Simulation summary

| formula | theory | result |
|---|---|---|
| orthorhombic FeP<sub>2</sub>(010)/tetragonal Ba<sub>4</sub>Sb<sub>2</sub>O(101) stack | r²SCAN+rVV10 with HSE06 band edges | valence offset (film less substrate) -0.516 eV; conduction offset (film less substrate) 0.143 eV |
| cubic AlAs(110)/tetragonal SnO<sub>2</sub>(110) stack, lattice match 2 | r²SCAN+rVV10 with HSE06 band edges | valence offset (film less substrate) 2.46 eV; conduction offset (film less substrate) 1.58 eV |
| rhombohedral AgScO<sub>2</sub>(0001)/cubic BN(110) junction | r²SCAN+rVV10 | work of separation 1.08 J/m²; shortest distance across 2.09 Å; interface dipole -0.794 eV |
| tetragonal Mo<sub>3</sub>B<sub>2</sub>(100)/monoclinic Co<sub>2</sub>Al<sub>9</sub>(001) junction, lattice match 2 | r²SCAN+rVV10 | work of separation 5.04 J/m²; shortest distance across 2.11 Å; contact potential -0.495 eV |